Simulation summary

According to r2SCAN50, LiAuH2 (R-3m, No. 166) has a calculated bandgap energy of 3.3 eV.

At the DFT-HSE06 level, ZrTi2Ru (P4/mmm, No. 123) shows a calculated bandgap energy of 0.0 eV.

At the rev-vdW-DF2 level, Mn2InGe (P4/mmm, No. 123) shows a calculated bandgap energy of 0.0 eV.

At the rVV10 level, SnBr3 (C2/m) shows a calculated bandgap energy of 1.7 eV.

According to DFT-HSE06, Rb3NbO4 (Imm2, No. 44) has a calculated bandgap energy of 4.4 eV.

At the r2SCAN+D3(BJ) level, SrLa2Se4 (Fd-3m, No. 227) shows a calculated bandgap energy of 2.7 eV.

According to optB86b-vdW, Ba2SnS3 (C2/c, No. 15) has a calculated bandgap energy of 1.9 eV.

According to DFT-HSE06, RbZnP (P-6m2, No. 187) has a calculated bandgap energy of 1.4 eV.

According to DD-r2SCANH, Ruddlesden-Popper Ba2SnO4 (I4/mmm) (+4.5% uniaxial strain along [100], other dimensions held) has a calculated bandgap energy of 5.0 eV.

According to DFT-HSE06, La3Bi2Te (Immm, No. 71) has a calculated bandgap energy of 0.0 eV.

According to SCAN, Cu2GaBTe4 (I-4) has a calculated bandgap energy of 1.0 eV.

According to DFT-HSE06, FrScTe2 (P6_3/mmc, No. 194) has a calculated bandgap energy of 1.6 eV.

At the DD-RSH-CAM level, Mg3HgS4 (P-43m, No. 215) (under 1 GPa pressure) shows a calculated bandgap energy of 3.6 eV.

At the PBE0 level, In3Al2PSb4 (R3m) (+2% biaxial strain in the (0001) plane) shows a calculated bandgap energy of 0.8 eV.

According to TASK, In4AlSb3As2 (Imm2, No. 44) (in the Ga4AlSb3As2 lattice) has a calculated bandgap energy of 1.6 eV.

According to GW (G0W0 from r2SCAN), BaCaAg2As2 (C2/m, No. 12) has a calculated bandgap energy of 0.3 eV.

At the mBEEF level, Cd5S4Te (I-4) shows a calculated bandgap energy of 1.6 eV. Measurements on CdS0.8Te0.2 (alloy, wurtzite, P63mc) find an optical gap of 2.0 eV (film, direct allowed transition, optical transmission).

According to DFT-HSE06, ScInAl2N4 (C2/m, No. 12) (under biaxial strain of +0.8% in the (100) plane) has a calculated bandgap energy of 3.2 eV.

According to evGW0@r2SCAN, Ge2MgSe2Te (Immm) has a calculated bandgap energy of 0.3 eV.

At the SCAN level, InAlB2N4 (Pm, No. 6) shows a calculated bandgap energy of 2.6 eV.

At the N12-SX level, Y2O2BrI (P4mm, No. 99) (+6.75% shear, axes [110] and [001]) shows a calculated bandgap energy of 4.5 eV.

According to r2SCAN+SOC, Al5P2As2Sb (R3m, No. 160) has a calculated bandgap energy of 0.4 eV.

According to DFT-r2SCAN, Sc2BiO2 (I4/mmm, No. 139) has a calculated bandgap energy of 0.0 eV.

At the DSH+SOC level, CaZn4Se4Te (Imm2, No. 44) shows a calculated bandgap energy of 2.3 eV.